Computed values

| crystal | case | theory | remark | result |
|---|---|---|---|---|
| clean (110) surface of tungsten | reaction Hf(MeCp)2Me(OMe) → Hf(MeCp)2(OMe)* + Me* (Hf(MeCp)2Me(OMe) = methoxo(methyl)bis(methylcyclopentadienyl)hafnium), 1.13 nm² supercell, gas pressure 10 Pa | transition-state theory on r²SCAN+rVV10 | this method missed its lab check on sticking probabilities; a lower path may exist; crowded by its periodic images; the adsorbed molecule has a nearly broken bond; the saddle may be that of another motion | log10 of the site-normalised net rate (s⁻¹) at 150 °C, parallel reactions not considered 4.1; log10 of the site-normalised net rate (s⁻¹) at 250 °C, parallel reactions not considered 4.1; log10 of the site-normalised net rate (s⁻¹) at 350 °C, parallel reactions not considered 4.0; log10 of the site-normalised net rate (s⁻¹) at 450 °C, parallel reactions not considered 4.0 |
| single gas-phase pair of neutral F and Cr atoms | spin treatment: unrestricted, state: lowest found | scalar-relativistic r²SCAN | - | net number of unpaired spins at a separation of 1.5 Å 5 |